{"compound": "LaIr3B2", "space_group": "P6/mmm", "method": "isotropic Eliashberg theory in PBEsol", "isotropic Eliashberg Tc [K]": 3.0, "expt.": "superconducting temperature = 1.65 K (CaCu5 type (hP6))"}
{"compound": "ThIn3", "space_group": "Pm-3m", "method": "isotropic Eliashberg theory in PBEsol", "isotropic Eliashberg Tc [K]": 0.0}
{"compound": "Pt2CuB", "space_group": "Cmcm", "method": "isotropic Eliashberg theory in r2SCAN", "isotropic Eliashberg Tc [K]": 0.0}
{"compound": "Li2AgB2", "space_group": "R-3m", "method": "isotropic Eliashberg theory in PBEsol", "isotropic Eliashberg Tc [K]": 0.7}
{"compound": "LiSn2Se3", "space_group": "Immm", "method": "isotropic Eliashberg theory in PBEsol", "isotropic Eliashberg Tc [K]": 7.8}
{"compound": "YNb7Zn2", "space_group": "P4/mmm", "method": "isotropic Eliashberg theory in r2SCAN", "isotropic Eliashberg Tc [K]": 15.6}
{"compound": "ordered BaCd0.5Zn0.5", "space_group": "Fm-3m", "method": "isotropic Eliashberg theory in PBEsol", "isotropic Eliashberg Tc [K]": 0.6}
{"compound": "SrLa3Te2", "space_group": "I4mm", "method": "isotropic Eliashberg theory in PBEsol", "isotropic Eliashberg Tc [K]": 1.2}
{"compound": "NbS (niobium monosulfide)", "space_group": "I41md", "method": "isotropic Eliashberg theory in PBEsol", "isotropic Eliashberg Tc [K]": 5.5}
{"compound": "BaPdSb", "space_group": "P-6m2", "method": "isotropic Eliashberg theory in PBEsol", "isotropic Eliashberg Tc [K]": 0.7}
{"compound": "ScRu2In", "space_group": "Fm-3m", "method": "isotropic Eliashberg theory in PBEsol", "isotropic Eliashberg Tc [K]": 4.4}
{"compound": "LiSn", "space_group": "P2/m", "method": "isotropic Eliashberg theory in PBEsol", "isotropic Eliashberg Tc [K]": 0.8}
{"compound": "La3GaBr3", "space_group": "Pm-3m", "method": "isotropic Eliashberg theory in PBEsol", "isotropic Eliashberg Tc [K]": 0.0}
{"compound": "Sc2RuZn3", "space_group": "R-3m", "method": "isotropic Eliashberg theory in PBEsol", "isotropic Eliashberg Tc [K]": 0.3}
{"compound": "Y3MgN", "space_group": "Pm-3m", "method": "isotropic Eliashberg theory in PBEsol", "isotropic Eliashberg Tc [K]": 0.0}
{"compound": "LiMgPdSi", "space_group": "F-43m", "method": "isotropic Eliashberg theory in r2SCAN", "isotropic Eliashberg Tc [K]": 0.5}
{"compound": "AgTe2", "space_group": "Pa-3", "method": "isotropic Eliashberg theory in PBEsol", "isotropic Eliashberg Tc [K]": 4.0}
{"compound": "SrRhH3", "space_group": "Pm-3m", "method": "isotropic Eliashberg theory in r2SCAN", "isotropic Eliashberg Tc [K]": 0.0}
{"compound": "LiMgPtSi", "space_group": "F-43m", "method": "isotropic Eliashberg theory in PBEsol", "isotropic Eliashberg Tc [K]": 1.0}
{"compound": "LiCd", "space_group": "Pm-3m", "method": "isotropic Eliashberg theory in PBEsol", "isotropic Eliashberg Tc [K]": 0.4}
{"compound": "CoAl2", "space_group": "Fm-3m", "method": "isotropic Eliashberg theory in PBEsol", "isotropic Eliashberg Tc [K]": 0.2}
{"compound": "LaTh2Sb3", "space_group": "P-3m1", "method": "isotropic Eliashberg theory in PBEsol", "isotropic Eliashberg Tc [K]": 0.0}
{"compound": "SrPtSb-type BaPtAs", "method": "isotropic Eliashberg theory in PBEsol", "isotropic Eliashberg Tc [K]": 5.3}
{"compound": "ThIrP", "space_group": "P3m1", "method": "isotropic Eliashberg theory in PBEsol", "isotropic Eliashberg Tc [K]": 0.8}